{"compound": "Ca₃Fe₂Zr₂SiO₁₂", "space_group": "I4₁/acd", "method": "r²SCAN+U", "calculated min. direct gap [eV]": 3.26, "calculated fundamental gap including spin–orbit effects [eV]": 3.26}
{"compound": "SrGe₂O₅", "space_group": "C2/c", "method": "HSE06 hybrid DFT", "calculated min. direct gap [eV]": 4.85}
{"compound": "TlTaSe3", "space_group": "Pnma", "method": "HSE06+D3", "calculated min. direct gap [eV]": 0.42, "density [g/cc]": 8.50, "decomposition energy (negative if stable) [meV per atom]": 9}
{"compound": "antifluorite K₂Te", "method": "HSE06 hybrid DFT", "calculated min. direct gap [eV]": 3.05}
{"compound": "Ag₃Bi₇S₁₂", "space_group": "C2/m", "method": "HSE06 hybrid DFT", "calculated min. direct gap [eV]": 1.13}
{"compound": "KAlTe2", "space_group": "I4/mcm", "method": "B3LYP", "calculated min. direct gap [eV]": 2.99, "calculated fundamental gap including spin–orbit effects [eV]": 2.75, "density [g/cc]": 3.77, "decomposition energy (negative if stable) [meV per atom]": 31}
{"compound": "Cs₂RuO₄", "space_group": "Pnma", "method": "HSE06 hybrid DFT", "calculated min. direct gap [eV]": 2.70}
{"compound": "Ba₂HgSe₃", "space_group": "Pnma", "method": "HSE06 hybrid DFT", "calculated min. direct gap [eV]": 1.83, "calculated fundamental gap including spin–orbit effects [eV]": 1.71}